an α-In2Se3-structured AlGaS2Se monolayer ordered S-Al-Se-Ga-S from its bottom face (the polar form is the one with its fourfold metal below, in a form with sixfold metals and the middle anion centred (AbCaB), on its own relaxed lattice) was studied in GGA-PBEsol (remark: not checked against measurements), where its energy relative to the polar form equals -154.48 meV per 5-atom cell. The Al–vacancy pair in cubic diamond (carbon) (charge -2, spin 1/2, about C2h symmetry, nucleus: C with 4 C at 1.52 to 1.55 Å, 1.52 Å from the atom with the most spin, mean of 4 alike) was studied in r2SCAN on HSE06 geometries (remark: in a test radical the isotropic part was over 25% off the all-electron value), where its isotropic ¹³C hyperfine coupling a equals -6.94 MHz and its axial ¹³C hyperfine coupling b (A∥ = a + 2b) equals 0.48 MHz. the aqueous cleavage of the Si-N bond of Si(OSi(OH)3)(OH)2-NHSiH3 (a cluster model of nitride with silica on it) by HF (3 further explicit waters, etchant at 1 mol/L, associative path) was studied in ωB97M-V/C-PCM//B3LYP-D4 (remark: this method missed its lab check), where its Gibbs energy of the reactant complex relative to the separated reactants (25 °C) equals 12.4 kJ/mol. An O atom (bonded to 3 Ga; 2.06 Å from the defect) at an O vacancy (charge +2; the missing O was bonded to 3 Ga; nearest metals Ga at 1.8 Å, Ga at 1.9 Å, Ga at 2.6 Å, Ga at 3.2 Å and Ga at 3.3 Å) in a-GaZnO (Ga:Zn = 5:1) was studied in HSE06 on r2SCAN geometries (remark: such values missed their lab check; a learned potential made the glass; includes a lasting rearrangement of the glass), where its quadrupole coupling C_Q of ¹⁷O equals 6.08 MHz. The etch step (*Ge)SiCl3 + *Ge-Cl → *Ge + *Ge + SiCl4(g) (SiCl4 leaving, with a neighbour's Cl; once the site has reacted with 2 Cl2) on Si0.5Ge0.5(100)-(2×1), with one Cl on each dimer atom (at the Si that starts bonded to Cl at 2.07, Cl at 2.07, Cl at 2.08, Cl at 2.68 and Ge at 2.55 Å, whose 2.55 Å bond breaks, 1.22 nm² cell) was studied in transition-state theory on r2SCAN+rVV10 (remark: this method missed its lab check on barriers; includes the strain of a crowded layer; one random arrangement of the alloy), where its log10 of the rate constant of crossing the barrier in s⁻¹ (25 °C) equals 7.9, its log10 of the rate constant of crossing the barrier in s⁻¹ (250 °C) equals 10.0 and its log10 of the rate constant of crossing the barrier in s⁻¹ (600 °C) equals 11.2. Within ωB97M-V/SMD//B3LYP-D4 with no outer waters, the aqueous conversion of [Ce(O2)(H2O)7]²⁺ (distorted tricapped trigonal prismatic, singlet, ligand bound by 2 O) to [Ce(O2)(H2O)5]²⁺ (pentagonal bipyramidal, singlet, ligand bound by 2 O) (balanced by liquid water; ligand, in any protonation state: peroxide) (remark: not checked against measurements) is found to have a standard Gibbs energy change at 25 °C of 9.8 kJ/mol. Within RPBE, Mn interface diffusion at the Cu(111) ∥ Mo(110) CSL interface (matched at 10:8 surface cells, rotated by 5.3°, Mo strained by 0.3% and -1.7%) (remark: the same calculation in r2SCAN missed its lab check; an idealized interface) is found to have an activation energy including any defect formation (along [-101]) of 1.61 eV, an activation energy including any defect formation (along [1-21]) of 1.61 eV, an activation energy in the easiest direction minus the bulk's of -0.04 eV and an activation energy in the easiest direction minus the bulk's, plus the segregation energy of -0.30 eV. Within rev-vdW-DF2, the reaction TiCpCl3* → TiCpCl2* + Cl* on Si-terminated C54-TiSi2(111) precovered with 13.9 H per nm² (1.36 nm² cell) (remark: the surface itself rearranges; may include a further rebuilding of the surface) is found to have a Ti-Cl distance in the transition state (breaking bond) of 3.15 Å, a magnitude of the transition state's imaginary frequency (rigid slab) of 18 cm-1, a net Bader charge on the adsorbate in the transition state of -0.38 e and a zero-point correction to the forward barrier of -0.01 eV. Within PBEsol on r2SCAN+rVV10 geometries, a free-standing (111) film of 6 cation layers cut from polar orthorhombic (Pca21) Hf0.5Zr0.5O2 (polar axis c, Hf and Zr in alternate planes, 1×2 cell, with 2 × (OH⁻ added on the positive face and H⁺ added on the negative face), doped with 1 Si for Hf per 91 Å² cell, dopants in the outermost cation layer at the polarization's positive face) (remark: the same calculation in r2SCAN+rVV10 missed its lab check; includes a lasting rearrangement of the host) is found to have a segregation energy from the film's middle (negative if favorable) of -1.467 eV per Si. an MFM capacitor at 0 V (ferroelectric: tetragonal P4mm PbTiO3 (001), both electrodes: Rh (001)) (16 cation planes thick, ending in TiO2 below and PbO above, fcc Rh strained to fit the film, abrupt single-domain model, polarized toward the top interface, planes counted from the interface that the polarization points away from) was studied in r2SCAN+rVV10 (remark: not checked against measurements), where its out-of-plane polar cation-anion offset in cation plane 1 equals 0.32 Å, its out-of-plane polar cation-anion offset in cation plane 2 equals 0.45 Å, its out-of-plane polar cation-anion offset in cation plane 3 equals 0.34 Å, its out-of-plane polar cation-anion offset in cation plane 4 equals 0.47 Å, its out-of-plane polar cation-anion offset in cation plane 5 equals 0.34 Å and its out-of-plane polar cation-anion offset in cation plane 6 equals 0.47 Å. Within RPBE//r2SCAN+rVV10, the removal of one surface atom as SiF2(g) on F-covered Si(100) at 13.5 F atoms/nm², starting from the clean p(2×2) buckled-dimer surface (1.18 nm² cell) (remark: not checked against measurements; a rebuilt layer, which a real surface needn't reach; an upper bound) is found to have a removal energy (at the easiest site found, with any ligands taken from the surface) of 1.53 eV. Zn at the Σ5 (310)[001] symmetric tilt grain boundary in bcc W (substituting for W, 6.3 solute atoms per nm²) was studied in r2SCAN + Landauer transport (remark: this method missed its lab check on pure metals' clean boundaries; the solute changed the boundary's structure; may not be converged), where its specific resistance added to the clean boundary's equals 0.73 fΩ m², its specific resistance equals 1.86 fΩ m², its mean electron reflection probability equals 61.8 % and its Landauer conductance per area equals 0.3322 ×10¹⁵ S/m². Within HSE06 ΔSCF on r2SCAN+rVV10 geometries, a surface O atom (bonded to Si, and to Nb of the adsorbate; 0.2 Å below the adsorbate-free surface's top heavy atom) beside the adsorbed product of the step O-H* + O-NbF4* → (O)2NbF3* + HF (earlier: NbF5 monomer binds at O-H and loses F as HF) on OH-terminated amorphous SiO2 (4.1 OH nm⁻²) (coverage 0.69 per nm²) (remark: its lab check passed, but had no case like this; one small patch, and a learned potential made the glass; the surface is metastable, as it has a lower form; the product may have lower forms) is found to have a core-level O 1s binding energy (from the vacuum level of the adsorbate-free surface, calibrated to one measured line) of 538.16 eV and a core-level O 1s binding-energy shift (relative to the substrate's own line) of -0.01 eV. Within rev-vdW-DF2, SiH(CH3)3 adsorbed on Mo(110) already carrying 8.0 Cl adatoms per square nanometre (1.12 nm² cell) is found to have a C-Si bond length within the adsorbate of 1.88 Å and a Si-H bond length within the adsorbate of 1.50 Å. Within GGA-PBEsol, the band of the O-H stretch of weakly hydrogen-bonded OH bonded to three La (the lower in wavenumber of 2 such; one mode per cell) on hydroxylated (0001) surface of hexagonal La2O3 with 10.0 OH groups per square nanometer (1.2 nm² cell) (remark: not checked against measurements; one of several forms of this termination; rough, from few k-points) is found to have an infrared intensity (per cell, summed over both in-plane directions) of 61 km/mol. Within r2SCAN+rVV10 on rescaled rev-vdW-DF2 geometries, substitutional H at a top-layer Si site of the Si-terminated IrSi(011) surface (axes b < a < c, H sits at the side of the vacancy, whose formation is included) (remark: the same calculation in rev-vdW-DF2 missed its lab check on pure metals; reference state: a whole plane shifted sideways, so it may depend on the slab's size) is found to have a segregation energy (from the like site 4.5 Å deep, negative if this site is favored) of -1.14 eV.